DFT results

Ru4Pt3 (I4/mmm), neutral Ru-on-Pt antisite (next to 8 Pt and 4 Ru), 35-atom cell, Ru-rich | DFT-HSE06 (remark: doubtful: it includes the strain energy of another functional's geometry) | formation energy 0.51 eV
Ti2NbRu6Al3 (C2/m), neutral Ti-on-Ru antisite (next to 4 Al, 1 Nb and 3 Ti), 24-atom cell, from the pure elements | DFT-r2SCAN | formation energy 0.79 eV
Sr2MnFeO6 (P4/mmm), neutral Mn-on-Fe antisite, 40-atom cell, from the pure elements | DFT-r2SCAN | formation energy -1.42 eV
HfMgO6Y2 (R3), neutral Y antisite on the Hf site, 40-atom host supercell, chemical potentials taken from the elemental phases | MACE-MPA-0 (machine-learned potential) | formation energy 2.42 eV
InIr2Zr (P4/mmm), neutral Ir antisite on the In site, 32-atom host supercell, chemical potentials taken from the elemental phases | DFT-HSE06 (remark: doubtful: it includes the strain energy of another functional's geometry) | formation energy -1.03 eV
CuRu6Ta5 (Immm), neutral H at an interstitial site, 24-atom host supercell, chemical potentials taken from the elemental phases | SOGGA (remark: doubtful: it includes the strain energy of another functional's geometry) | formation energy 0.24 eV
Cu2HgSnSe3Te (Cm), neutral Sn-on-Hg antisite, 32-atom cell, from the pure elements | DFT-r2SCAN | formation energy 0.64 eV
Sr2ZnGa4Ge3 (P-4m2), neutral Ge-on-Ga antisite (site 3 of 3), 30-atom cell, from the pure elements | PET-MAD-S 1.6 (machine-learned potential) | formation energy 0.35 eV
ordered In0.8Al0.2P0.6As0.4 (Imm2), neutral Al antisite on the As site, 30-atom host supercell, chemical potentials taken from the elemental phases | DFT (LDA) (remark: doubtful: it includes the strain energy of another functional's geometry) | formation energy 2.65 eV
In4Pd2Rh (I4/mmm), neutral In antisite on the Rh site, 28-atom host supercell, chemical potentials taken from the elemental phases | optB88-vdW (remark: doubtful: it includes the strain energy of another functional's geometry) | formation energy 2.38 eV
Cu4YZn2 (I4/mmm), neutral Y antisite on the Cu site, 28-atom host supercell, chemical potentials taken from the elemental phases | DFT-PBEsol | formation energy 1.55 eV
In7Mg (Fm-3m), neutral Mg antisite on the In site (next to 12 In), 32-atom supercell, Mg-rich conditions | DFT-r2SCAN | formation energy -0.34 eV
ordered In0.5Ga0.5P0.875As0.125 (P1), neutral missing P atom (site 3 of 7), 32-atom host supercell, chemical potentials taken from the elemental phases | optPBE-vdW (remark: doubtful: it includes the strain energy of another functional's geometry) | formation energy 1.54 eV
MgPtAu6 (C2/m), neutral Au-on-Pt antisite, 32-atom cell, from the pure elements | DFT-PBEsol | formation energy 0.09 eV
ordered Ba2AuAs0.5P0.5 (P2/m), neutral missing As atom, 32-atom host supercell, chemical potentials taken from the elemental phases | DFT-r2SCAN | formation energy 2.75 eV
Al4Ga2N3P3 (Cm), neutral missing Ga atom (3-fold site), 24-atom host supercell, chemical potentials taken from the elemental phases | DFT-PBEsol (remark: doubtful) | formation energy 4.39 eV